DFT results

Formula & Symmetry & System & Theory & Remark & Result & observed \\
\hline
Zr2Ti2Ru3N7 & R3m & -1.5% biaxial strain in the (0001) plane & PBEsol & - & mean atomic volume 10.0 Å³ per atom & - \\
C2I4O2Pt2 & C2/c, monoclinic & -0.8% biaxial strain in the (010) plane & rVV10 & - & mean atomic volume 28.1 Å³ per atom & - \\
ZnCuPtSr & R3m, rhombohedral & - & PET-OMat-S (machine-learned potential) & - & C44 12.39 GPa; Poisson's ratio (Hill) 0.306; speed of sound (longitudinal, polycrystalline) 3.268 km/s; polycrystalline shear wave velocity 1.729 km/s; θ_D from elastic constants 204.9 K & - \\
rock-salt TaC & Fm-3m, cubic & +1.6% uniaxial strain along [110], other dimensions held & LDA & - & calculated electronic band gap 0.00 eV & - \\
InPTe & C2/m, monoclinic & - & MACE-MPA-0+D3(BJ) (machine-learned potential) & without LO-TO splitting & highest Γ-point phonon frequency 286 1/cm & - \\
SO2 & Aea2, orthorhombic & at 1.5 GPa & r²SCAN+D3(BJ) & - & electron band mass 2.00 mₑ & - \\
GaTlIr2Fe2Hf2 & P-4m2, tetragonal & - & PET-OMat-S (machine-learned potential) & - & bulk modulus 173 GPa & - \\
Al2Ag2SeS3 & C2, monoclinic & - & r2SCAN & - & θ_D from elastic constants 257.7 K & - \\
SnCo2Sc & P4/mmm, tetragonal & P4/mmm order with 67% unlike pairs & HSE06 & doubtful: it includes the strain energy of another functional's geometry & energy relative to the Fm-3m ordering 114.4 meV atom⁻¹ & - \\
Nb2WReS8 & Pmm2 & on the lattice of Nb2WReSe8 & LDA & - & magnetization M 0.00 μ_B/atom & - \\
ThLi2As2 & P-3m1, trigonal & - & HSE06 & - & C33 94.31 GPa; C44 33.89 GPa; Poisson's ratio (Hill) 0.220; speed of sound (longitudinal, polycrystalline) 4.268 km/s; polycrystalline shear wave velocity 2.556 km/s; θ_D from elastic constants 299.9 K & - \\
CoGdGe3 & Cmmm, orthorhombic & - & PET-OMat-S (machine-learned potential) & - & Hill shear modulus 51.25 GPa; aggregate Young's modulus Y (VRH) 128.8 GPa; ΔE (vs. I4mm phase) 21.80 meV atom⁻¹; Poisson's ratio (Hill) 0.257; speed of sound (longitudinal, polycrystalline) 4.494 km/s; polycrystalline shear wave velocity 2.570 km/s & - \\
TiCo7 & Fm-3m & - & EAM (force field) & - & mean atomic volume 11.9 Å³ per atom & - \\
Ba2Ag4InGe3 & P-4m2 & - & PET-OMAD-S (machine-learned potential) & - & min. optical phonon freq. at Γ (imag. as negative) 44.19 1/cm & - \\
AlNd2NO3 & I4mm, tetragonal & - & BEEF-vdW & - & maximum atom-resolved spin moment 2.905 Bohr magnetons & - \\
In3S4 & Fd-3m, cubic & +2% biaxial strain in the (001) plane & TASK & - & calculated electronic band gap 0.00 eV & - \\
WLuBa2O6 & P4/mmm, tetragonal & P4/mmm order with 33% unlike pairs & SevenNet-0 (machine-learned potential) & - & energy relative to the Fm-3m ordering 71.49 meV atom⁻¹ & - \\
HfTi2SnS8 & P3m1 & at 1 GPa & B3PW91 & - & calculated minimum direct band gap 1.694 eV & - \\
AgPtCuAl5 & P4mm & - & TM & - & calculated electronic band gap 0.00 eV & - \\
ScHgCuTe3 & Cm, monoclinic & - & PBEsol & - & mean atomic volume 30.9 Å³ per atom & - \\
A15 IrV3 & - & - & LDA & doubtful & near-Fermi-level density of states (DOS, window half-width ≈ 0.2 eV) 0.738 states/eV per atom & - \\
In5PAs4 & Imm2, orthorhombic & - & PBEsol & - & mean atomic volume 27.5 Å³ per atom & - \\
tetragonal IrTi & - & +1.6% uniaxial strain along [110], other dimensions held & AM05 & - & calculated electronic band gap 0.00 eV & unstrained IrTi (phase not stated): band gap 0 eV (a metal, no gap) \\
Al3PdSr & I4mm, tetragonal & - & HSE06 & - & near-Fermi-level density of states (DOS, window half-width ≈ 0.2 eV) 0.351 states/eV per atom & - \\
C10H6S2 & P-1 & at 4 GPa & rVV10 & - & min. optical phonon freq. at Γ (imag. as negative) 55.90 1/cm & - \\
SC16 GaAs & Pa-3, cubic & +2% uniaxial strain along [110] & HISS & - & calculated electronic band gap 0.25 eV & unstrained GaAs (phase not stated): band gap 1.4 eV (n+ layer, rounded value) \\
cubic Laves phase Co2Y & - & - & PBEsol & - & near-Fermi-level density of states (DOS, window half-width ≈ 0.2 eV) 1.318 states/eV per atom; degree of spin polarisation around E_F -42.95 %; maximum atom-resolved spin moment 0.980 Bohr magnetons & - \\
Ge3S2Te4 & P3m1 & +1% biaxial strain in the (0001) plane & HSE06 & - & near-Fermi-level density of states (DOS, window half-width ≈ 0.2 eV) 0.460 states/eV per atom & - \\
In2Cu2O2SSe & P4mm, tetragonal & - & HSE06+D3(BJ) & - & near-Fermi-level density of states (DOS, window half-width ≈ 0.2 eV) 0.079 states/eV per atom & - \\
Co4P4Se3S & R3, rhombohedral & on the lattice of Rh4P4Se3S & HSEsol & - & calculated minimum direct band gap 1.952 eV & - \\
C52H32N6 & P-1, triclinic & at 1.5 GPa & HSE06+D3 & - & calculated electronic band gap 2.30 eV & - \\
Ga6InAs7 & R3m, rhombohedral & -2.4% biaxial strain in the (0001) plane, other dimensions held & PBEsol & - & calculated minimum direct band gap 0.152 eV & - \\